Computed values

Within DFT-LDA, Se$_{\mathrm{Te}}$ in HgRbCsTe (F$\bar{4}$3m, No. 216) (1 out of 8) (remark: doubtful: it includes the strain energy of another functional's geometry) is found to have a substitution energy of -0.03 eV. ordered CdS$_{0.2}$Te$_{0.4}$Se$_{0.4}$ (C2/m, No. 12) was studied in r2SCAN meta-GGA, where its crystallographic density D$_x$ equals 6.790 g/cm³, its average nearest-neighbour interatomic distance equals 2.788 Å, its a equals 12.93 Å, its b lattice parameter equals 5.827 Å, its unit-cell edge length c equals 9.178 Å and its conventional-cell β equals 134.6 °. Within DD-r2SCANH, a neutral Mg vacancy in MgHfO3 (R-3) (70-atom cell) (remark: doubtful: the run may have ended in a false, metastable or unconverged electronic or spin state) is found to have a calculated maximum bandgap in the neighbourhood of the Fermi energy of 4.431 eV, a calculated electronic gap between occupied and empty levels of 3.093 eV and a largest single-site spin moment (m$_{max}$) of 0.475 Bohr magnetons. V$_{\mathrm{Ga}}^{0}$ (5-fold site) in Ga$_2$Au$_2$Sr (P4/nmm, No. 129) (pure-element reservoirs, 30-atom supercell) was studied in PET-OMat-S (machine-learned potential), where its energy of formation equals 0.80 eV. Sc$_{\mathrm{Zr}}$ (site 1 of 3) in Zr$_5$P$_2$Se$_4$ (C2/m, No. 12) (1 out of 15) was studied in r2SCAN+SOC (remark: doubtful: it includes the strain energy of another functional's geometry), where its substitution energy equals -0.66 eV. Within LAK, In$_{\mathrm{Tl}}$ in ZrTl$_2$F$_6$ (P$\bar{3}$m1, No. 164) (1 out of 6) (remark: doubtful: it includes the strain energy of another functional's geometry) is found to have a substitution energy of 0.37 eV. Within GGA-PBEsol, Ba$_{\mathrm{La}}$ in IrLa (P6$_3$/mmc, No. 194) (1 out of 16) is found to have a DOS within ~0.4 eV of E$_F$ of 0.484 states/eV per atom. Within r2SCAN-L, Bi$_{\mathrm{Sb}}$ (4-fold site) in Cu$_2$LaSb$_2$ (Cmme, No. 67) (1 out of 12) is found to have a DOS within ~0.4 eV of E$_F$ of 0.294 states/eV per atom.